DFT results

| Compound | Symmetry | Method | Maximum squared thickness-shear coupling factor [%] | Highest e31,f under substrate clamping [C/m²] | Largest piezoelectric energy harvesting (PEH) figure of merit [GPa] |
|---|---|---|---|---|---|
| Ag2IF·H2O | P21 | r²SCAN+rVV10 and r²SCAN | 0.7 | 0.08 | 0.1 |
| Cu3TaTe3S | R3m | r²SCAN+rVV10 and r²SCAN | 0.7 | 0.15 | 0.3 |
| cubic Cr3B7O13Cl boracite | - | r²SCAN+U and HSE06 | 8.9 | 1.27 | 12.4 |
| NbOI3 | C2 | r²SCAN+rVV10 and r²SCAN | 12.3 | 0.50 | 2.7 |
| GeO | Pmn21 | r²SCAN+rVV10 and r²SCAN | 5.4 | 0.76 | 5.1 |
| CoAsS | P213 | r2SCAN meta-GGA | 0.1 | 0.14 | 0.1 |
| alpha-Si3N4 | - | r2SCAN meta-GGA | 0.1 | 0.10 | 0.2 |
| LaMo3(BO3)4 | R32 | r²SCAN+U and HSE06 | 9.4 | 1.07 | 11.2 |
| NaNbS6 | Cc | r2SCAN meta-GGA | 7.2 | 0.39 | 1.9 |
| BaMnF4 | Cmc21 | PBEsol+U | 7.0 | 0.66 | 3.6 |
| Mg3In2Se6 | R3 | r²SCAN+rVV10 and r²SCAN | 4.2 | 0.35 | 1.4 |
| W3MoSe2S6 | P-6m2 | r²SCAN+rVV10 and r²SCAN | 0.0 | 0.05 | 0.02 |
| Hf2Pd2GaSb | I-42d | r2SCAN meta-GGA | 0.8 | 0.34 | 0.6 |
| Ba3Ga3TaSi2O14 | P321 | r2SCAN meta-GGA | 4.8 | 0.67 | 4.4 |
| Sm3Si6N11 | P4bm | r2SCAN meta-GGA | 3.1 | 0.16 | 0.22 |
| CdBeTe2 | P-4m2 | r²SCAN+rVV10 and r²SCAN | 0.0 | 0.01 | 0 |
| CAs2O5 | P1 | r²SCAN+rVV10 and r²SCAN | 24.5 | 0.43 | 2.4 |
| ordered Mg0.5Zn0.5Se | Pmn21 | r²SCAN+rVV10 and r²SCAN | 2.1 | 0.29 | 1.1 |
| SrMg2V2O8 | I41cd | r2SCAN meta-GGA | 1.1 | 0.03 | 0.01 |
| GaAlO3 | Pna21 | r2SCAN meta-GGA | 4.0 | 1.15 | 10.0 |
| LiGaSiO4 | Pna21 | r2SCAN meta-GGA | 6.4 | 0.41 | 3.5 |
| beta-LaSc3(BO3)4 | R32 | r2SCAN meta-GGA | 15.1 | 1.71 | 23.7 |
| Cd5TeS4 | I-4m2 | r²SCAN+rVV10 and r²SCAN | 3.4 | 0.30 | 1.1 |
| ordered In0.75Ga0.25N | Cm | r2SCAN meta-GGA | 5.3 | 0.91 | 6.5 |
| La3BeInS7 | P63 | r2SCAN meta-GGA | 7.4 | 0.70 | 3.0 |
| Sr2ScInS5 | Cmc21 | r2SCAN meta-GGA | 1.4 | 0.08 | 0.05 |
| BaGeO3 | P212121 | r2SCAN meta-GGA | 0.3 | 0.17 | 0.3 |
| CuNi2AsO6 | R3 | r²SCAN+U and HSE06 | 10.5 | 1.38 | 11.0 |
| CaNbO2N | Pmc21 | r2SCAN meta-GGA | 26.8 | 2.20 | 12.5 |
| CuAlTeSe | I212121 | r2SCAN meta-GGA | 0.0 | 0.02 | 0 |
| Sr2MgBiP | Cmc21 | r²SCAN+rVV10 and r²SCAN | 5.7 | 0.60 | 2.4 |
| AgZnGaTe3 | Cm | r²SCAN+rVV10 and r²SCAN | 0.3 | 0.10 | 0.1 |